{"compound": "ordered PtSe1.2Te0.8", "space_group": "P3m1", "system": "+2.25% uniaxial deformation along [11-20], cell otherwise fixed", "method": "r2SCAN+D3(BJ)", "density of states within about 0.4 eV of the Fermi level [states/eV per atom]": 0.314, "energy relative to the unstrained cell [meV/atom]": 5.941, "uniaxial stress, positive in tension [GPa]": 3.773}
{"compound": "Sr4NiPtCu2P4", "space_group": "Imm2", "system": "-1% (001) biaxial strain", "method": "GGA-PBEsol", "density of states within about 0.4 eV of the Fermi level [states/eV per atom]": 0.336, "energy relative to the unstrained cell [meV/atom]": 2.010, "mean in-plane stress, positive in tension [GPa]": -1.521}